Computed values

compound, space group, case, measured, theory, remark, mean electron mobility transverse to the applied stress at 300 K [cm2/V·s]
zinc oxide, "R3m, no. 160", +3% uniaxial strain along [0001], "unstrained ZnO (adamantine, P63mc): electron mobility 200 cm²/(V s) (300 K, Hall mobility)", PBEsol on HSE06 bands + spin-orbit coupling, doubtful, 361.5